## NbTiK2O6 (No. 99), point defect Mn_Ti, 1 of 4 replaced
HSE results
cell spin magnetic moment: 2.736 μB
largest atomic spin magnetic moment: 0.793 μB

## tetrapotassium decachloro-μ-oxodiruthenate (No. 139), point defect Ca_K (12-fold site), with 25% calcium
HISS results
cell spin magnetic moment: 1 μB
largest atomic spin magnetic moment: 0.955 μB

## Ge3Si (No. 156), point defect As_Si (site 1 of 4), 1 of 12 replaced
r²SCAN results
remark: doubtful
cell spin magnetic moment: 0.250 μB
largest atomic spin magnetic moment: 0.023 μB

## YCuOSe (P4/nmm), Ni substituting for Cu, 1 in 8
SCAN0 results
cell spin magnetic moment: 1 μB
largest atomic spin magnetic moment: 0.909 μB

## ZrTiGe2O8 (P2), neutral Ge vacancy (site 2 of 2), 24-atom cell
optB86b-vdW results
cell spin magnetic moment: 4 μB
largest atomic spin magnetic moment: 0.585 μB

## GeSi2O6 (No. 15), vanadium replacing Ge, 1 of 4 replaced
GGA-PBEsol results
cell spin magnetic moment: 1 μB
largest atomic spin magnetic moment: 0.762 μB

## AlScN2 (No. 156), point defect Sn_Al (site 1 of 2), 1 of 8 replaced
DFT-LDA results
remark: doubtful
cell spin magnetic moment: 0.425 μB
largest atomic spin magnetic moment: 0.064 μB

## Cu2GaAlS2Se2 (C2), Cl substituting for S, 25% Cl
r²SCAN results
cell spin magnetic moment: 0.997 μB
largest atomic spin magnetic moment: 0.252 μB

## Zr3Si3N8 (No. 146), point defect Ge_N (next to 3 Zr), 1 of 16 replaced
r²SCAN results
cell spin magnetic moment: 0.999 μB
largest atomic spin magnetic moment: 0.110 μB

## ZnNaSO4F (No. 15), point defect Cl_O (site 2 of 2), 1 of 16 replaced
MS-PBEl results
cell spin magnetic moment: 1 μB
largest atomic spin magnetic moment: 0.255 μB

## pyrite-type SnO2 (Pa-3), Mo substituting for Sn, 25% Mo
r2SCAN+D3(BJ) results
cell spin magnetic moment: 2 μB
largest atomic spin magnetic moment: 1.305 μB

## TaY3O7 (No. 63), point defect Hf_Ta, 1 of 4 replaced
GGA-PBEsol results
remark: doubtful
cell spin magnetic moment: 0.126 μB
largest atomic spin magnetic moment: 0.079 μB